First-principles data

SnBiSbTe<sub>4</sub> in No. 160, Va<sub>Sb</sub><sup>0</sup>, 28 atoms per supercell / rev-vdW-DF2 / mean outward displacement of first-shell atoms from the defect site: -0.012 angstrom / greatest distance moved by any host atom: 0.199 angstrom
In<sub>5</sub>GaP<sub>6</sub> in No. 157, (10-10) face, 6.2 Å thick / DFT (PBE) / calculated minimum direct energy gap: 1.414 eV
gamma-InSe, ultrathin sheet, 1L nanosheet / PBE+D3(BJ) / formation energy from the elements: -0.41 eV atom⁻¹
GaNbO<sub>4</sub> in No. 12, (100) face, 11.9 Å thick / HSE06@PBE / electron affinity: 3.62 eV